First-principles data

[hybrid DFT (HSE06)] Bi3TeO9B in P6_3: calculated smallest direct gap = 4.14 eV
[DFT (r2SCAN)] Ni2NaO4 in P2/m: largest site-resolved magnetic moment = 0.81 μ_B, net magnetization = 0.00 T, E(lowest non-FM order) − E(FM) = -3 meV per magnetic atom
[RPBE] (111) BiHg2La surface in P4/mmm (remark: on (111), O next to La, H to Bi and La): DFT-RPBE H2O dissociation barrier starting from the gas-phase molecule = 0.22 eV, RPBE activation energy for H2O* dissociation = 0.74 eV, RPBE energy of the H2O dissociation transition state relative to the gas-phase molecule and clean surface = 0.22 eV
[DD-RSH-CAM with spin-orbit coupling] MgCdTe2 in P-4m2: calculated lowest direct band-to-band transition energy minus band gap in DD-RSH-CAM = 0.00 eV
[hybrid DFT (HSE06)] Al16Sr7GeSi16O64 in P1: calculated VBM–CBM gap = 6.20 eV
[DFT (r2SCAN)] N6S5 in C2/c: shear modulus G = 5 GPa, E = 12 GPa
[r2SCAN+rVV10, for one domain at 0 K] Mg2TeSe in R3m: magnitude of the longitudinal piezoelectric coefficient d33 along c = 5.2 pC/N
[DFT (r2SCAN)] (100) In5Cu2Ti4 surface in P2/m: electron work function = 4.40 eV
[hybrid DFT (HSE06)] GaMgAgSe3 in Cm: calculated VBM–CBM gap = 1.25 eV
[DFT-PBEsol] rock-salt ZrN in Fm-3m: weighted surface energy of the Wulff shape = 1.637 J m-2, percentage area of the main crystallographic form in the equilibrium habit = 99 %, Wulff shape flatness = 1, elongation of the Wulff polyhedron = 1, energy of formation for a particle 5 nanometres in size = -1.754 eV per atom
[r2SCAN+rVV10] AlCdAsS in R3m: B0 = 70 GPa
[r2SCAN+rVV10] K3LaP2O8 in P2_1/m: atomic volume = 14.3 Å³/atom
[r2SCANh] inverse spinel NiFe2O4 in Imma: magnetic moment per atom = 0.29 μB/atom; vs experiment: NiFe2O4 (inverse spinel, Fd-3m): saturation moment per atom 0.329 μB (0 K)
[DFT (r2SCAN)] Zn3Cu in P6_3/mmc: B0 = 117 GPa
[hybrid DFT (HSE06)] 3R-GaAgO2, carriers: holes: smallest principal hole effective mass (HSE06) = 0.90 m_0, HSE06-calculated hole mass mh along the highest-mass direction = 1.07 m_0, assured HSE06 hole DOS effective mass = 4.00 m_0, HSE06 hole complexity factor = 14.3, assured Nv*K* for holes (HSE06) = 11.6, minimum vertical separation between the two highest valence bands near the VBM (HSE06) = 1.08 eV
[r2SCAN+rVV10] InMgI3 in Cmcm: magnetic moment per atom = 0.00 μB/atom